Computed values

formula  space group  system  method  remark  result
MoPb3O6  Cmc21  -  r²SCAN with the gap of HSE06, with independent particles  -  k_film(193 nm) 1.29; real part of the film's complex refractive index at 193 nm 2.33
MgZr2N3  P-3m1  spin-orbit: if heavy  phonons alone in r²SCAN, at 300 K  -  r2SCAN electron-phonon resistivity at room temperature, SOC-corrected where applicable 64.67 uOhm cm; electron mean free path λ at room temperature (r2SCAN, with any SOC correction) 2.9 nm
W2TaB  Cmcm  -  r²SCAN  -  ΔHf -0.32 eV atom⁻¹
ReCuBa2N4  P21/m  -  r²SCAN  -  net magnetization 0.00 μ_B/atom
Ge2SbTe2  R3m  (0001) surface  r²SCAN+rVV10  may be polar  surface energy σ 0.26 J m⁻²
Ti2SiC  P63/mmc  -  r²SCAN  -  ΔHf -0.86 eV atom⁻¹
PtIrW  Imm2  spin-orbit: if heavy  Ziman's formula (on r²SCAN's electron-phonon coupling, with PBEsol's spin-orbit correction)  -  temperature coefficient of the phonon-limited resistivity at room temperature (r2SCAN, with any spin-orbit correction) 0.354 % per K
D03 Mg3La  -  (311) slab  r²SCAN  -  E_vac − EF 3.19 eV